| Formula | Symmetry | System | Functional | Remark | Result |
|---|---|---|---|---|---|
| Ir3Se2Te4 | C2/m | ε_[100] = +1.5%, uniaxial | PET-OMat-S (machine-learned potential) | - | total energy per atom referenced to zero strain 2.027 meV atom⁻¹; uniaxial stress (+ tensile, − compressive) 1.899 GPa |
| ordered Hf0.75Ti0.25TaSi | Amm2 | +1% biaxial strain parallel to (001) | MACE-MPA-0 (machine-learned potential) | - | total energy per atom referenced to zero strain 3.306 meV atom⁻¹; mean in-plane normal stress in the tension-positive convention 3.077 GPa |
| Rb2Pt3S4 | Fmmm | biaxially strained by -3% in the (001) plane, cell otherwise fixed | MACE-MPA-0 (machine-learned potential) | doubtful: it relaxed to a cell whose proportions differ from the given one's by over 8% | total energy per atom referenced to zero strain 14.92 meV atom⁻¹; mean in-plane normal stress in the tension-positive convention -3.309 GPa |
| Cs2SnPbSe6 | P1 | -1% biaxial strain in the (001) plane | PBEsol | - | total energy per atom referenced to zero strain 0.460 meV atom⁻¹; mean in-plane normal stress in the tension-positive convention -0.191 GPa |
| Mg3P2O8 | Cmce | +2% biaxial strain parallel to (001) | PET-MAD-S 1.6 (machine-learned potential) | - | total energy per atom referenced to zero strain 5.247 meV atom⁻¹; mean in-plane normal stress in the tension-positive convention 3.954 GPa |
| In2Ga3As3Sb2 | R3m | +0.75% uniaxial strain along [0001] | PBEsol | - | total energy per atom referenced to zero strain 0.431 meV atom⁻¹; uniaxial stress (+ tensile, − compressive) 0.737 GPa |
| vysotskite (PdS) | P42/m | +2.4% [100] uniaxial strain, lateral dimensions fixed | PBEsol | - | total energy per atom referenced to zero strain 5.123 meV atom⁻¹; uniaxial stress (+ tensile, − compressive) 4.120 GPa |
| Cu2CdGeTe4 | I-42m | ε_[001] = -1%, uniaxial | GAM | - | total energy per atom referenced to zero strain 0.364 meV atom⁻¹; uniaxial stress (+ tensile, − compressive) -0.310 GPa |
| ordered Hg0.4Cd0.6S0.8Te0.2 | R3m | +0.75% biaxial strain parallel to (10-10) | SOGGA | - | total energy per atom referenced to zero strain 0.436 meV atom⁻¹; mean in-plane normal stress in the tension-positive convention 0.487 GPa |
| Zr3In2S6 | C2/m | -1.5% biaxial strain parallel to (010) | PET-OMAD-S (machine-learned potential) | - | total energy per atom referenced to zero strain 3.028 meV atom⁻¹; mean in-plane normal stress in the tension-positive convention -1.459 GPa |
| BaTiAs2O8 | P-3 | +1.5% biaxial strain parallel to (0001) | PBEsol | - | total energy per atom referenced to zero strain 1.062 meV atom⁻¹; mean in-plane normal stress in the tension-positive convention 0.903 GPa |
| BiAs7S12 | Pm | +1.6% biaxial strain in the (010) plane | r2SCAN+D3(BJ) | - | total energy per atom referenced to zero strain 1.324 meV atom⁻¹; mean in-plane normal stress in the tension-positive convention 0.563 GPa |
| IrPtGe2Si2 | R-3m | biaxially strained by +2.4% in the (0001) plane, cell otherwise fixed | MACE-MPA-0 (machine-learned potential) | - | total energy per atom referenced to zero strain 18.51 meV atom⁻¹; mean in-plane normal stress in the tension-positive convention 6.851 GPa |
| laitakarite (Bi4Se3) | R-3m | +1.2% uniaxial strain along [11-20] | PET-MAD-S 1.6+D3(BJ) (machine-learned potential) | - | total energy per atom referenced to zero strain 0.492 meV atom⁻¹; uniaxial stress (+ tensile, − compressive) 0.406 GPa |
| keatite (SiO2) | P43212 | +0.75% uniaxial strain along [001] | PBEsol | - | total energy per atom referenced to zero strain -0.034 meV atom⁻¹; uniaxial stress (+ tensile, − compressive) 0.151 GPa |
| Sr4Au3Sb | I4/mmm | -2% biaxial strain parallel to (001) | PET-OMAD-S (machine-learned potential) | - | total energy per atom referenced to zero strain 5.500 meV atom⁻¹; mean in-plane normal stress in the tension-positive convention -1.585 GPa |
| VMn2Si | P4/mmm | +3% biaxial strain parallel to (001) | CHGNet 0.3.0 (machine-learned potential) | - | total energy per atom referenced to zero strain 6.220 meV atom⁻¹; mean in-plane normal stress in the tension-positive convention 3.365 GPa |
| FePt2Ni | P4/mmm | shear strain of +6.75% between the [110] and [001] directions | MACE-MPA-0 (machine-learned potential) | - | total energy per atom referenced to zero strain 22.44 meV atom⁻¹; shear stress 7.753 GPa |
| HgGaCl4 | P-1 | +2.4% uniaxial strain along [100], other dimensions held | rev-vdW-DF2 | - | total energy per atom referenced to zero strain 0.375 meV atom⁻¹; uniaxial stress (+ tensile, − compressive) 0.461 GPa |
| La4FeCuCo2Ge8 | Cm | -4.5% biaxial strain parallel to (001) | PET-OMAD-S (machine-learned potential) | - | total energy per atom referenced to zero strain 32.12 meV atom⁻¹; mean in-plane normal stress in the tension-positive convention -6.303 GPa |
| La3TiO4Cl5 | Pnma | biaxially strained by -3% in the (100) plane, cell otherwise fixed | PET-OMat-S (machine-learned potential) | - | total energy per atom referenced to zero strain 19.99 meV atom⁻¹; mean in-plane normal stress in the tension-positive convention -5.909 GPa |
| NaHg2GaS4 | I-42m | biaxially strained by +2.25% in the (001) plane, cell otherwise fixed | MACE-MPA-0+D3(BJ) (machine-learned potential) | - | total energy per atom referenced to zero strain 8.881 meV atom⁻¹; mean in-plane normal stress in the tension-positive convention 2.461 GPa |
| AgAu7CuSn2 | Cm | ε_[100] = -2.25%, uniaxial | PET-OMat-S (machine-learned potential) | - | total energy per atom referenced to zero strain 1.016 meV atom⁻¹; uniaxial stress (+ tensile, − compressive) -0.727 GPa |
| MgRhCo2C | P4/mmm | biaxially strained by +2.25% in the (001) plane, cell otherwise fixed | r²SCAN | doubtful | total energy per atom referenced to zero strain 13.96 meV atom⁻¹; mean in-plane normal stress in the tension-positive convention 8.394 GPa |